First-principles data

* amorphous SiO2 film surface with an areal OH density of 4.1/nm², (cyclopentadienyl)tris(dimethylamido)hafnium adsorbed on a full inhibitor layer of butylphosphonic acid (bound by BuPO3H2 + OH* → PC4H10O3* + H2O; 3.4 per nm²), 1.45 nm² supercell, gas pressure 10 Pa: transition-state theory on optB88-vdW//r2SCAN+rVV10 (remark: not checked against measurements; one patch of a glass that a learned potential made; the slab has a lower form; with estimated vibrations) log10 of the fractional coverage of physisorbed or chemisorbed intact molecules in equilibrium with the gas at 250 °C, not counting reactions -6.3
* AlZr2 (I4/mcm), (001) surface orientation, in-plane transport direction orthogonal to [100], no grain boundaries, purely diffuse surface scattering: r2SCAN + a Boltzmann size-effect model (remark: not checked against measurements; its bulk resistivity comes from a calculation that missed its lab check) electrical resistivity as a 5 nm thin film at 295 K 61.6 micro-ohm cm, electrical resistivity as a 10 nm thin film at 295 K 57.1 micro-ohm cm, electrical resistivity as a 20 nm thin film at 295 K 54.7 micro-ohm cm